DFT results

## BaCu2As2 (I4/mmm)
DFT (r2SCAN) results
highest phonon frequency: 199 cm-1
mean phonon frequency: 121 cm-1
Debye temperature of the mean phonon frequency: 233 K
widest phonon gap: 18 cm-1
zero point energy: 22.6 meV/atom
isochoric specific heat at 298 K: 0.291 J/(g K)

## ordered W0.75Mo0.25 (P4/mmm), molybdenum 3d core state, reference: molybdenum, in space group 229
DFT (r2SCAN) results
binding energy from the Fermi level: 227.87 eV
binding energy shift: -0.03 eV
initial state part of the shift: -0.06 eV
screening part of the shift: 0.03 eV